{"compound": "adsorbate-free β-Ga2O3(010)", "system": "surface Ga atom (bonded to 3 O, and to Cl of the adsorbate; 0.1 Å above the adsorbate-free surface's top heavy atom) beside the adsorbed product of the step MoO2Cl2 → MoO2Cl* + Cl*, at a coverage of 0.73/nm²", "method": "r2SCAN on r2SCAN+rVV10 geometries", "remark": "the surface is metastable, as it has a lower form; the product may have lower forms", "initial-state Bader charge of Ga (no core hole) [e]": 1.80, "Bader charge of Ga with the core hole (hole charge included) [e]": 2.16}